DFT results

## MgZn7Se8 (F-43m), lead dopant on a zinc site (PbZn), ordered alloy, Wyckoff position 4b, coordinated by 4 Se at an average distance of 2.47 Å
DD-RSH-CAM results
nearest-neighbor Pb-Se distance (charge state +2): 2.63 Å
Pb displacement from the ideal lattice site, charge state +2: 0.04 Å
nearest-neighbor Pb-Se distance (charge state +1): 2.75 Å
Pb displacement from the ideal lattice site, charge state +1: 0.02 Å
nearest-neighbor Pb-Se distance (charge state 0): 2.84 Å
Pb displacement from the ideal lattice site, charge state 0: 0.15 Å

## 2H-MoSe2, lead dopant on a molybdenum site (PbMo)
DD-RSH-CAM results
remark: this charge state isn't settled
nearest-neighbor Pb-Se distance (charge state +1): 2.72 Å
Pb displacement from the ideal lattice site, charge state +1: 0.07 Å
nearest-neighbor Pb-Se distance (charge state 0): 2.71 Å
Pb displacement from the ideal lattice site, charge state 0: 0.07 Å
nearest-neighbor Pb-Se distance (charge state -1): 2.69 Å
Pb displacement from the ideal lattice site, charge state -1: 0.14 Å